Computed values

[RPBE against the same mixture relaxed again] BiMg16Si7O31F (No. 160), compare: mixture: RPBE energy relative to the mixture of competing phases = 106 meV/atom
[RPBE against the same mixture relaxed again] Hf4TlGaPbN2 (No. 31), compare: mixture: RPBE energy relative to the mixture of competing phases = 122 meV/atom
[RPBE against the same mixture relaxed again] Ta3In2C2 (No. 164), compare: mixture: RPBE energy relative to the mixture of competing phases = 75 meV/atom
[RPBE against the same mixture relaxed again] Mo3Ge2Si4 (Fmmm), compare: mixture: RPBE energy relative to the mixture of competing phases = 35 meV/atom